Simulation summary

According to PBEsol, the (010) facet of hafnium zirconium sulfide HfZrS4 (P21/c, monoclinic) (9.4 Å thick film) has a surface energy of 0.57 J/m2.
At the LDA (VWN) level, the (110) facet of MnFeNi2 intermetallic (Pmmm, orthorhombic) (8.3 Å thick film) (remark: doubtful: it includes the strain energy of another functional's geometry) shows a surface energy of 2.42 J/m2.
According to r2SCAN, the (100) facet of vanadium cobalt boride VCoB2 (I-4m2, tetragonal) (7.4 Å thick film) has a surface energy of 3.92 J/m2.
According to PBE, the (001) facet of strontium palladium oxide Sr2PdO3 (Immm, orthorhombic) (6.4 Å thick film) (remark: doubtful: it includes the strain energy of another functional's geometry) has a surface energy of 0.60 J/m2.
According to PBEsol, the (100) facet of titanium orthosilicate (TiSiO4) (Pmn21, orthorhombic) (4.2 Å thick film) has a surface energy of 2.06 J/m2.
At the SevenNet-0 (machine-learned potential) level, the (100) facet of D022 TaPd3 (I4/mmm, tetragonal) (5.9 Å thick film) shows a surface energy of 1.67 J/m2.
According to revPBE, the (100) surface of HfO2 (Pca21) (7.9 Å film) (remark: doubtful: it includes the strain energy of another functional's geometry) has a surface energy of 1.00 J/m2.
At the PBE level, the (010) facet of rubidium silver hafnium telluride RbAgHfTe3 (P21/m, monoclinic) (4.2 Å thick film) (remark: doubtful: it includes the strain energy of another functional's geometry) shows a surface energy of 0.16 J/m2.
At the PBEsol level, the (010) facet of HZO (HfZrO4) (Pc, monoclinic) (15.7 Å thick film) shows a surface energy of 1.51 J/m2.
At the PBEsol level, the (010) facet of indium aluminum arsenide InAl3As4 (Cm, monoclinic) (10.2 Å thick film) shows a surface energy of 0.72 J/m2.
According to PBE, the (111) surface of Co (Fm-3m) (12.2 Å film) has a surface energy of 2.07 J/m2. Experiment gives Co (Fm-3m) a mean surface energy of 1.95 J/m² (solid at melting point).
According to PBEsol, the (100) facet of W2Mo3 intermetallic (C2/m, monoclinic) (19.2 Å thick film) has a surface energy of 3.41 J/m2.
At the PET-MAD-S 1.6 (machine-learned potential) level, the (010) facet of antimony telluride (Sb2Te3) (Immm, orthorhombic) (9.4 Å thick film) shows a surface energy of 0.19 J/m2.
At the PBE level, the (11-20) facet of magnesium scandium gallium oxide MgScGaO4 (R3m, rhombohedral) (6.7 Å thick film) shows a surface energy of 1.08 J/m2.
At the PBEsol level, the (001) facet of indium arsenide (InAs) (Pa-3, cubic) (3.7 Å thick film) shows a surface energy of 0.34 J/m2. Experimentally, InAs (F-43m) has a surface energy of 0.43 J/m² (single crystal, (110) face, indentation).
According to PBE+D3, the (100) surface of GaAl4As5 (I-4) (9.0 Å film) (remark: doubtful: it includes the strain energy of another functional's geometry) has a surface energy of 1.34 J/m2.
According to SevenNet-l3i5 (machine-learned potential), the (100) facet of orthorhombic perovskite sodium magnesium fluoride (11.0 Å thick film) has a surface energy of 0.61 J/m2.
At the PET-MAD-S 1.6 (machine-learned potential) level, the (11-20) facet of Cd3HgSeTe3 (R3m, rhombohedral) (4.5 Å thick film) shows a surface energy of 0.22 J/m2.
At the LDA level, the (110) surface of Au (Im-3m) (11.5 Å film) (remark: doubtful: it includes the strain energy of another functional's geometry) shows a surface energy of 1.17 J/m2. Experimentally, Au (fcc, Fm-3m) has a mean surface energy of 1.4 J/m².
At the PET-OMAD-S (machine-learned potential) level, the (11-20) facet of Mg2PBr (R3m, rhombohedral) (4.2 Å thick film) shows a surface energy of 0.38 J/m2.
According to PBE, the (11-20) facet of YLuAsBi (R3m, rhombohedral) (4.2 Å thick film) has a surface energy of 0.84 J/m2.
According to PBEsol, the (110) facet of TaVRu2 intermetallic (P4/mmm, tetragonal) (4.1 Å thick film) has a surface energy of 2.83 J/m2.
At the r2SCAN level, the (100) facet of SrLaBi intermetallic (I4/mmm, tetragonal) (9.8 Å thick film) (remark: doubtful: it includes the strain energy of another functional's geometry) shows a surface energy of 0.65 J/m2.
At the PBEsol level, the (0001) facet of rhombohedral antimony (R-3m, rhombohedral) (11.0 Å thick film) shows a surface energy of 0.29 J/m2.